First-principles data

* MgB2S4O16 [No. 15], (20-1) face, top layer 2 O, then O, from the bulk band edges: DFT-HSE06 electron affinity 2.5 eV
* Sr2BN2Cl [Pnma], (100) surface, ending in Cl over Sr, from the bulk band edges: DFT-HSE06 electron affinity 0.8 eV
* K2SnSe3 [P-1], (010) surface, ending in K over Se, from the bulk band edges: r²SCAN+rVV10 electron affinity 2.4 eV